Calculations on a MgAgAs-type LuPtSb(110) slab (11.4 Å film) with hybrid DFT (HSE06) yield an ionization potential (IP) of 3.82 eV.
With DFT (LDA), we obtain for the Mo(Te)^{0} defect (next to 1 Mo and 2 W) in a sheet of W2MoS4Te2 (27-atom cell) (remark: doubtful) an ionization potential (IP) of 4.10 eV.
With HISS+SOC, we obtain for the (10-10) surface of Cs4BeP2 [R-3m] (8.6 Å film) an ionization potential (IP) of 1.68 eV.
With r²SCAN+rVV10+SOC, we obtain for the (010) surface of Cs2In2As2O [C2/m] (10.8 Å film) an ionization potential (IP) of 3.91 eV.
Calculations on a CsInBr3(10-10) slab [R-3, rhombohedral] (9.4 Å film) with DFT (r2SCAN) yield an ionization potential (IP) of 5.78 eV.
With DFT (LDA), we obtain for an In5P2AsSb2(100) slab [Imm2, orthorhombic] (6.5 Å film) an ionization potential (IP) of 5.09 eV.
With r²SCAN+rVV10, we obtain for a Ba2CoB2O6(100) slab [C2/m, monoclinic] (12.5 Å film) (remark: not the ground state) an ionization potential (IP) of 3.33 eV.
With DFT-PBEsol, we obtain for the (110) surface of Lu2Zr2O7 [C2/m] (5.4 Å film) an ionization potential (IP) of 6.54 eV.
With DFT (r2SCAN), we obtain for a Mg3S2Se(010) slab [Cc, monoclinic] (12.2 Å film) an ionization potential (IP) of 6.55 eV.
Calculations on a sheet of InAlSe3 [R3m] (1 layer) with DFT (LDA) (remark: doubtful) yield an ionization potential (IP) of 6.24 eV.
With TASK, we obtain for the (11-20) surface of RbTlI2 [R3m] (7.4 Å film) an ionization potential (IP) of 5.31 eV.
With DFT (LDA), we obtain for an In5PAs2Sb2(100) slab [I-4m2, tetragonal] (6.6 Å film) an ionization potential (IP) of 4.74 eV.